Simulation summary

Formula, Space group, Functional, Result
BaCu₂SiSeS₃, P1, r2SCAN, E(VB) − E(VB−1) 0.42 eV
Ca₂ZnGa, Amm2, r2SCAN, DOS(EF) 0.60 per eV per atom
K₃Th₂PuSe₆, C2/m, r2SCAN+rVV10, dNN(Th–Se) 2.95 Å; dNN(Pu–Se) 3.00 Å; dNN(K–Se) 3.25 Å
AgZnAsO4, I-4, r2SCAN shifted to the HSE06 gap, ordinary refractive index at 589 nm 1.85; real part of the refractive index for E ∥ c at 589 nm 1.81
TaW2Se4S2, R3m, r2SCAN+rVV10, bulk modulus B 54 GPa
CsPbNiF₆, P312, r2SCAN+U shifted to the HSE06 gap, calculated absorption edge offset above Eg 0.37 eV; direct absorption edge (α = 10 μm⁻¹) 2.76 eV; optical absorption coefficient for vertical transitions at a wavelength of 589 nm 0.00 per μm; theoretical maximum power conversion efficiency of a 0.5 μm thick solar cell from direct absorption 4.6 %
ZrMn2, R-3m, r2SCAN, site-resolved magnetic moment (Zr) -0.63 μ_B
HgScCl₃, R-3, r2SCAN+rVV10, basal-plane hole effective mass 0.47 m_0